Simulation summary

polar orthorhombic (Pca21) HfO2 with Sr on 3.12% of the cation sites and compensating vacancies on 1.56% of the O sites ((001) film at -2% biaxial strain, one quasi-random Hf31SrO63 cell, uniform polarization reversal with the polar and spacer layers swapping roles) was studied in LDA (remark: the same calculation in r2SCAN+rVV10 missed its lab check; real films switch at far lower fields), where its intrinsic coercive field from the maximum slope of the switching path, forward equals 14.8 MV/cm and its intrinsic E$_{c}$ from the steepest slope of the path (backward) equals 13.6 MV/cm. Within LDA, polar orthorhombic (Pca21) Hf0.5Zr0.5O2 with Ni on 6.25% of the cation sites and compensating vacancies on 3.12% of the O sites (stress-free, one quasi-random Hf15Zr15Ni2O62 cell, uniform polarization reversal with the polar and spacer layers swapping roles) (remark: the same calculation in r2SCAN+rVV10 missed its lab check; real films switch at far lower fields) is found to have an intrinsic coercive field from the maximum slope of the switching path, forward of 9.4 MV/cm and an intrinsic E$_{c}$ from the steepest slope of the path (backward) of 5.3 MV/cm. Within r2SCAN, polar orthorhombic HfO$_{2}$ (space group Pca2_1) with 3.12% of the cations replaced by Al and 3.12% by Ta (stress-free, one SQS (Hf$_{30}$AlTaO$_{64}$), homogeneous switching, polar layers become spacers and spacers become polar) (remark: the same calculation in r2SCAN+rVV10 missed its lab check; real films switch at far lower fields) is found to have an intrinsic coercive field from the maximum slope of the switching path, forward of 17.4 MV/cm and an intrinsic E$_{c}$ from the steepest slope of the path (backward) of 16.3 MV/cm. Within r2SCAN+rVV10, Al$_{0.75}$Sc$_{0.25}$N (wurtzite), Lu content 8.33% of cation sites (zero stress, one Al$_{32}$Sc$_{12}$Lu$_{4}$N$_{48}$ SQS supercell, coherent switching path through the planar layered-hexagonal structure) (remark: this method missed its lab check; real films switch at far lower fields) is found to have an intrinsic coercive field from the maximum slope of the switching path, forward of 15.6 MV/cm and an intrinsic E$_{c}$ from the steepest slope of the path (backward) of 13.9 MV/cm. Within r2SCAN+rVV10, polar Pca2₁ orthorhombic Hf$_{0.75}$Zr$_{0.25}$O$_{2}$ (unstressed, one Hf$_{24}$Zr$_{8}$O$_{64}$ SQS, uniform polarization inversion, SA-type oxygen displacement across the cation planes, Pbcm structure on the path) (remark: this method missed its lab check; real films switch at far lower fields) is found to have an intrinsic coercive field from the maximum slope of the switching path, forward of 16.5 MV/cm and an intrinsic E$_{c}$ from the steepest slope of the path (backward) of 16.5 MV/cm. Within r2SCAN, Al–Sc co-doped polar o-phase Hf$_{0.5}$Zr$_{0.5}$O$_{2}$ (Pca2_1) with Al on 6.25% and Sc on 6.25% of cation sites, compensated by vacancies on 3.12% of O sites (cell relaxed to zero stress, single Hf$_{14}$Zr$_{14}$Al$_{2}$Sc$_{2}$O$_{62}$ SQS, all units switched together via the tetragonal structure) (remark: the same calculation in r2SCAN+rVV10 missed its lab check; a more distorted form of the stress-free polar phase is lower; probably an upper bound; real films switch at far lower fields) is found to have an intrinsic coercive field from the maximum slope of the switching path, forward of 14.2 MV/cm and an intrinsic E$_{c}$ from the steepest slope of the path (backward) of 9.2 MV/cm. Within LDA, wurtzite Al0.67Sc0.33N with La on 8.33% of the cation sites ((0001) film at -1% biaxial strain, one quasi-random Al28Sc16La4N48 cell, uniform polarization reversal through the layered hexagonal structure) (remark: the same calculation in r2SCAN+rVV10 missed its lab check; real films switch at far lower fields) is found to have an intrinsic coercive field from the maximum slope of the switching path, forward of 40.5 MV/cm and an intrinsic E$_{c}$ from the steepest slope of the path (backward) of 36.9 MV/cm. Within LDA, manganese-doped ZrO$_{2}$ in the polar Pca2_1 phase, Mn on 3.12% of cation sites with compensating V_O on 1.56% of O sites (cell relaxed to zero stress, single Zr$_{31}$MnO$_{63}$ SQS, all units switched together via the tetragonal structure) (remark: the same calculation in r2SCAN+rVV10 missed its lab check; real films switch at far lower fields) is found to have an intrinsic coercive field from the maximum slope of the switching path, forward of 8.5 MV/cm and an intrinsic E$_{c}$ from the steepest slope of the path (backward) of 7.1 MV/cm. antimony-doped Hf$_{0.5}$Zr$_{0.5}$O$_{2}$ in the polar Pca2_1 phase, Sb on 18.8% of cation sites with compensating V_O on 4.69% of O sites (unstressed, one Hf$_{13}$Zr$_{13}$Sb$_{6}$O$_{61}$ SQS, uniform polarization inversion, SA-type oxygen displacement across the cation planes, Pbcm structure on the path) was studied in LDA (remark: the same calculation in r2SCAN+rVV10 missed its lab check; real films switch at far lower fields), where its intrinsic coercive field from the maximum slope of the switching path, forward equals 15.9 MV/cm and its intrinsic E$_{c}$ from the steepest slope of the path (backward) equals 12.7 MV/cm. wurtzite AlN with Be on 12.5% of the cation sites and Si on 12.5% of the cation sites (stress-free, one quasi-random Al36Be6Si6N48 cell, uniform polarization reversal through the layered hexagonal structure) was studied in LDA (remark: the same calculation in r2SCAN+rVV10 missed its lab check; real films switch at far lower fields), where its intrinsic coercive field from the maximum slope of the switching path, forward equals 29.9 MV/cm and its intrinsic E$_{c}$ from the steepest slope of the path (backward) equals 29.5 MV/cm. Within PBEsol, Al$_{0.75}$Sc$_{0.25}$N (wurtzite), Y content 8.33% of cation sites ((0001)-oriented film at -1% epitaxial strain, biaxial, one Al$_{32}$Sc$_{12}$Y$_{4}$N$_{48}$ special quasirandom structure, uniform switching through the hexagonal layered (h-BN-type) phase) (remark: the same calculation in r2SCAN+rVV10 missed its lab check; real films switch at far lower fields) is found to have an intrinsic coercive field from the maximum slope of the switching path, forward of 26.2 MV/cm and an intrinsic E$_{c}$ from the steepest slope of the path (backward) of 25.0 MV/cm. Within PBEsol, oxygen-deficient ferroelectric o-phase HfO$_{2}$ (Pca2_1), uncompensated, O-site vacancy fraction 1.56% ((001) film at -2% biaxial strain, Hf32O63 cell, uniform polarization reversal with oxygen crossing the cation planes, through Pbcm) (remark: the same calculation in r2SCAN+rVV10 missed its lab check; real films switch at far lower fields) is found to have an intrinsic coercive field from the maximum slope of the switching path, forward of 21.7 MV/cm and an intrinsic E$_{c}$ from the steepest slope of the path (backward) of 21.9 MV/cm. polar orthorhombic Hf$_{0.5}$Zr$_{0.5}$O$_{2}$ (space group Pca2_1) with 3.12% of the cations replaced by Lu and 3.12% by Ta (stress-free, one SQS (Hf$_{15}$Zr$_{15}$LuTaO$_{64}$), homogeneous switching, polar layers become spacers and spacers become polar) was studied in r2SCAN (remark: the same calculation in r2SCAN+rVV10 missed its lab check; another path to the same state is lower; real films switch at far lower fields), where its intrinsic coercive field from the maximum slope of the switching path, forward equals 12.2 MV/cm and its intrinsic E$_{c}$ from the steepest slope of the path (backward) equals 12.9 MV/cm. Al–Y co-doped polar o-phase Hf$_{0.5}$Zr$_{0.5}$O$_{2}$ (Pca2_1) with Al on 3.12% and Y on 3.12% of cation sites, compensated by vacancies on 1.56% of O sites (cell relaxed to zero stress, single Hf$_{15}$Zr$_{15}$AlYO$_{63}$ SQS, all units switched together via the tetragonal structure) was studied in r2SCAN+rVV10 (remark: this method missed its lab check; real films switch at far lower fields), where its intrinsic coercive field from the maximum slope of the switching path, forward equals 9.8 MV/cm and its intrinsic E$_{c}$ from the steepest slope of the path (backward) equals 8.7 MV/cm. Within LDA, oxygen-deficient ferroelectric o-phase HfO$_{2}$ (Pca2_1), uncompensated, O-site vacancy fraction 3.12% (stress-free Hf$_{32}$O$_{62}$ supercell, uniform polarization switching through the Pbcm phase, oxygen passing through the cation planes) (remark: the same calculation in r2SCAN+rVV10 missed its lab check; real films switch at far lower fields) is found to have an intrinsic coercive field from the maximum slope of the switching path, forward of 16.0 MV/cm and an intrinsic E$_{c}$ from the steepest slope of the path (backward) of 16.1 MV/cm. lutetium-doped ZrO$_{2}$ in the polar Pca2_1 phase, Lu on 12.5% of cation sites with compensating V_O on 3.12% of O sites (cell relaxed to zero stress, single Zr$_{28}$Lu$_{4}$O$_{62}$ SQS, all units switched together via the tetragonal structure) was studied in r2SCAN (remark: the same calculation in r2SCAN+rVV10 missed its lab check; real films switch at far lower fields), where its intrinsic coercive field from the maximum slope of the switching path, forward equals 5.9 MV/cm and its intrinsic E$_{c}$ from the steepest slope of the path (backward) equals 6.6 MV/cm. Within r2SCAN, polar orthorhombic Hf$_{0.5}$Zr$_{0.5}$O$_{2}$ (space group Pca2_1) with 3.12% of the cations replaced by Sc and 3.12% by Ta (cell relaxed to zero stress, single Hf$_{15}$Zr$_{15}$ScTaO$_{64}$ SQS, all units switched together via the tetragonal structure) (remark: the same calculation in r2SCAN+rVV10 missed its lab check; real films switch at far lower fields) is found to have an intrinsic coercive field from the maximum slope of the switching path, forward of 14.1 MV/cm and an intrinsic E$_{c}$ from the steepest slope of the path (backward) of 14.7 MV/cm. Within LDA, Al$_{0.75}$Sc$_{0.25}$N (wurtzite), In content 16.7% of cation sites (zero stress, one Al$_{28}$Sc$_{12}$In$_{8}$N$_{48}$ SQS supercell, coherent switching path through the planar layered-hexagonal structure) (remark: the same calculation in r2SCAN+rVV10 missed its lab check; real films switch at far lower fields) is found to have an intrinsic coercive field from the maximum slope of the switching path, forward of 17.5 MV/cm and an intrinsic E$_{c}$ from the steepest slope of the path (backward) of 18.1 MV/cm. Al$_{0.67}$Sc$_{0.33}$N (wurtzite), La content 16.7% of cation sites ((0001)-oriented film at -1% epitaxial strain, biaxial, one Al$_{24}$Sc$_{16}$La$_{8}$N$_{48}$ special quasirandom structure, uniform switching through the hexagonal layered (h-BN-type) phase) was studied in r2SCAN (remark: the same calculation in r2SCAN+rVV10 missed its lab check; real films switch at far lower fields), where its intrinsic coercive field from the maximum slope of the switching path, forward equals 27.1 MV/cm and its intrinsic E$_{c}$ from the steepest slope of the path (backward) equals 27.7 MV/cm. Te-doped polar orthorhombic Hf$_{0.5}$Zr$_{0.5}$O$_{2}$ (Pca2₁) with Te on 3.12% of cation sites (unstressed, one Zr$_{16}$Hf$_{15}$TeO$_{64}$ SQS, uniform polarization inversion, SA-type oxygen displacement across the cation planes, Pbcm structure on the path) was studied in PBEsol (remark: the same calculation in r2SCAN+rVV10 missed its lab check; real films switch at far lower fields), where its intrinsic coercive field from the maximum slope of the switching path, forward equals 16.8 MV/cm and its intrinsic E$_{c}$ from the steepest slope of the path (backward) equals 16.3 MV/cm. Ce-doped polar orthorhombic ZrO$_{2}$ (Pca2₁) with Ce on 6.25% of cation sites ((001) thin film, in-plane biaxial strain 0%, one Zr$_{30}$Ce$_{2}$O$_{64}$ quasirandom supercell, homogeneous ferroelectric switching along the polar/spacer layer-exchange path) was studied in r2SCAN (remark: the same calculation in r2SCAN+rVV10 missed its lab check; real films switch at far lower fields), where its intrinsic coercive field from the maximum slope of the switching path, forward equals 8.6 MV/cm and its intrinsic E$_{c}$ from the steepest slope of the path (backward) equals 8.3 MV/cm. polar orthorhombic (Pca21) ZrO2 with Al on 6.25% of the cation sites and compensating vacancies on 1.56% of the O sites ((001) film at +1% biaxial strain, one quasi-random Zr30Al2O63 cell, uniform polarization reversal with oxygen crossing the cation planes, through Pbcm) was studied in r2SCAN+rVV10 (remark: this method missed its lab check; real films switch at far lower fields), where its intrinsic coercive field from the maximum slope of the switching path, forward equals 16.6 MV/cm and its intrinsic E$_{c}$ from the steepest slope of the path (backward) equals 13.0 MV/cm. ytterbium-doped HfO$_{2}$ in the polar Pca2_1 phase, Yb on 12.5% of cation sites with compensating V_O on 3.12% of O sites (stress-free, one SQS (Hf$_{28}$Yb$_{4}$O$_{62}$), homogeneous switching, polar layers become spacers and spacers become polar) was studied in r2SCAN+rVV10 (remark: this method missed its lab check; real films switch at far lower fields), where its intrinsic coercive field from the maximum slope of the switching path, forward equals 9.4 MV/cm and its intrinsic E$_{c}$ from the steepest slope of the path (backward) equals 4.6 MV/cm. Within r2SCAN, AlN (wurtzite), Nd content 25% of cation sites (zero stress, one Al$_{36}$Nd$_{12}$N$_{48}$ SQS supercell, coherent switching path through the planar layered-hexagonal structure) (remark: the same calculation in r2SCAN+rVV10 missed its lab check; real films switch at far lower fields) is found to have an intrinsic coercive field from the maximum slope of the switching path, forward of 37.4 MV/cm and an intrinsic E$_{c}$ from the steepest slope of the path (backward) of 33.5 MV/cm.